DFT results

| Formula | Space group | Method | Remark | Maximum zone-center phonon frequency (no LO-TO splitting) [cm^-1] |
|---|---|---|---|---|
| MnCo15 | Pm-3m, no. 221 | SevenNet-l3i5 (machine-learned potential) | without LO-TO splitting | 270 |
| HfSiSe (hafnium silicon selenide) | P4/nmm, no. 129 | DFT-PBEsol | without LO-TO splitting | 334 |
| CoInSn | F-43m, no. 216 | DFT-PBEsol | without LO-TO splitting | 189 |
| Sb2SSe2 | Cc, no. 9 | DFT (r2SCAN) | doubtful: it relaxed to a cell whose proportions differ from the given one's by over 8%; without LO-TO splitting | 319 |